Calculated properties

r2SCAN+rVV10 run on amorphous Ta35Te65 oxide (remark: a learned potential made the glass) finished: mass density = 6.178 g/cc, elastic modulus (E) = 59.0 GPa, average number of nearest neighbors per cation = 4.68, avg. bond length = 1.965 Å, formation energy E_f = -1.83 eV per atom
r2SCAN+rVV10 run on glassy Zn0.73Hf0.2Ga0.07O1.24 (remark: a learned potential made the glass) finished: mass density = 6.366 g/cc, elastic modulus (E) = 96.0 GPa, average number of nearest neighbors per cation = 4.53, avg. bond length = 2.005 Å, formation energy E_f = -2.13 eV per atom
r2SCAN+rVV10 run on glassy Zn0.77Al0.23Ox (remark: a learned potential made the glass) finished: mass density = 4.886 g/cc, elastic modulus (E) = 97.1 GPa, average number of nearest neighbors per cation = 4.19, avg. bond length = 1.939 Å, formation energy E_f = -1.98 eV per atom
r2SCAN+rVV10 run on glassy Si0.5Ca0.27Al0.23O1.61 (remark: a learned potential made the glass) finished: mass density = 2.653 g/cc, elastic modulus (E) = 77.8 GPa, average number of nearest neighbors per cation = 4.63, avg. bond length = 1.941 Å, formation energy E_f = -3.15 eV per atom
a learned potential run on glassy Si0.57Al0.26Sr0.17O1.7 finished: mass density = 2.778 g/cc, atomic number density = 69.36 atoms/nm³, coordination number averaged over all cations = 4.547
r2SCAN+rVV10 run on glassy Te0.66S0.29Ag0.05 (remark: a learned potential made the glass) finished: mass density = 5.190 g/cc, elastic modulus (E) = 20.4 GPa, average coordination number = 2.46, avg. bond length = 2.670 Å, formation energy E_f = 0.118 eV per atom
r2SCAN+rVV10 run on glassy Zn0.58Sn0.3Ga0.12O1.36 (remark: a learned potential made the glass) finished: mass density = 5.916 g/cc, elastic modulus (E) = 100 GPa, average number of nearest neighbors per cation = 4.76, avg. bond length = 2.008 Å, formation energy E_f = -1.68 eV per atom
r2SCAN+rVV10 run on amorphous Y39Hf31Zr30 oxide (remark: a learned potential made the glass) finished: mass density = 6.686 g/cc, elastic modulus (E) = 132 GPa, average number of nearest neighbors per cation = 6.55, avg. bond length = 2.204 Å, formation energy E_f = -3.77 eV per atom